Calculated properties

Calculations on IrPdGe [P4/nmm] with PBEsol yield a calculated band-gap energy of 0.0 eV.
With PET-OMat-S (machine-learned potential), we obtain for L12 CoPt3 (uniaxially strained by -0.5% along [001]) a strain-induced change in total energy of 0.176 meV per atom and an applied uniaxial stress (σ > 0 for tension) of -0.783 GPa.
Calculations on Rb2MgCdF6 [Fm-3m] (-2% biaxial strain in the (001) plane) with HSE06 yield a calculated band-gap energy of 7.3 eV.
With r2SCAN, we obtain for trigonal In3Ga2BAs6 [P3m1] a calculated band-gap energy of 0.0 eV.